Formula  Space group  System  Theory  Remark  Result
the gas-phase reaction TiCp(NMe2)3 + H2O → Ti(NMe2)3(OH) + CpH  -  -  r2SCAN-D4//PBE0-D3(BJ)  not checked against measurements  reaction enthalpy at 298 K -3.2 kJ/mol
[NbOCl(OH)4]²⁻(aq)  -  distorted octahedron, spin multiplicity 1  ωB97M-V/SMD//B3LYP-D4 with no outer waters  -  Wiberg bond order from Nb to Cl 0.20; Wiberg bond order from Nb to oxo 1.70; lowest Wiberg bond order from Nb to hydroxide 0.61; highest Wiberg bond order from Nb to hydroxide 0.72
TaB  Cmcm  axis convention c < a < b  RPBE + Boltzmann transport with electron-phonon scattering  the same calculation in r2SCAN missed its lab check  phonon-limited resistivity at 295 K (along a) 12.4 μΩ cm; phonon-limited resistivity at 295 K (along b) 8.67 μΩ cm; phonon-limited resistivity at 295 K (along c) 8.28 μΩ cm; phonon-limited resistivity at 295 K (from the conductivity's mean over directions) 9.48 μΩ cm; electron mean free path at 295 K, as ρλ over the phonon-limited resistivity 15.4 nm
gas-phase EI fragmentation pathway FeH(CO)4 + e⁻ → Fe(CO)4 + H⁺ + 2e⁻  -  -  ωB97M-V//ωB97X-D3(BJ)  not checked against measurements; a ground state's spin is unsure  thermochemical threshold energy at 0 K 16.03 eV
InGaZnO4 (amorphous, low density, 5.53 g/cm³)  -  O atom (bonded to 1 Ga and 2 Zn; 3.11 Å from the defect) at an O vacancy holding one H (charge +1; as H on metal; the missing O was bonded to 1 In and 2 Zn; nearest metals Zn at 1.5 Å, Zn at 1.6 Å, In at 2.5 Å, Ga at 2.9 Å and Zn at 3.4 Å)  LAK on r2SCAN geometries  such values missed their lab check; a learned potential made the glass  quadrupole coupling C_Q of ¹⁷O 4.30 MHz
Al/Co-terminated CoAl(110) with adsorbed CoI2  -  -  detailed balance with unit sticking on optB88-vdW//rev-vdW-DF2  the same calculation in rev-vdW-DF2 missed its lab check on binding energies  log10 of the desorption rate constant in s⁻¹ (200 °C) -22.6; log10 of the desorption rate constant in s⁻¹ (300 °C) -15.6; log10 of the desorption rate constant in s⁻¹ (400 °C) -10.7
CNC(CH2)NC adsorbed on the Ru(0001) surface precovered with 9.8 × 10^14 O atoms/cm²  -  A = 1.02 nm²  rev-vdW-DF2  -  shortest bond from adsorbate C to surface Ru 1.92 Å; longest C-N bond length within the adsorbate 1.40 Å; C-C bond length within the adsorbate 1.35 Å; C-H bond length within the adsorbate 1.09 Å
wurtzite AlN  P63mc  Ge_Al, net magnetization 1 μB (q = 0), 0 μB (q = -1)  DD-r2SCAN  one charge is never the lowest (negative U)  transition level above valence band (0/-1) 4.85 eV; transition level below conduction band (0/-1) 1.80 eV
a-TiO2 slab with 4.1 surface OH per nm²  -  reaction O-H* + HfCl4 → O-HfCl3* + HCl at a full inhibitor layer of bis(dimethylamino)dimethylsilane (bound by SiMe2(NMe2)2 + H* → SiC4H12N* + C2H7N; 2.0 per nm²), supercell area of 1.46 nm²  HSE06-D3(BJ)//r2SCAN+rVV10  not checked against measurements; one patch of a glass that a learned potential made; the separated products may be too high  reaction energy (from the separated reactants to the separated products) -0.34 eV
otherwise clean GaN(11-20)  -  reaction H2O(g) + CH3* → OH* + CH4(g) (exchange with a surface group; the molecule's H atom bonds to the surface group's C atom, and the rest of the molecule stays on the surface) at a surface Ga atom, with H bonded to a neighboring N, cell area 1.14 nm²  r2SCAN+rVV10  -  change in the cell's outward dipole (after the step, with any gaseous product gone, from the surface before the step) -0.23 e Å
alpha-quartz SiO2  P3221  Au on Si's site, net spin 1 μB at charge 0 and 0 μB at charge -1  r2SCAN  from an extrapolated curve; such barriers missed their lab check, and real ones can be far lower  classical capture barrier from the configuration-coordinate curves (hole capture at charge -1) 0.34 eV
first intermediate in the aqueous cleavage of the Hf-N bond of Hf(OH)3-NHHf(OH)3 (a cluster model of the oxidised surface of a nitride of Hf) by H2O2 (keeping its O-O bond)  -  3 further explicit waters, etchant at 1 mol/L, a path on which the metal first binds the new group; at this point: with the bond whole and a new group other than water on the metal  B3LYP-D4/C-PCM  -  Hf-N distance (bond to the leaving group) 2.347 Å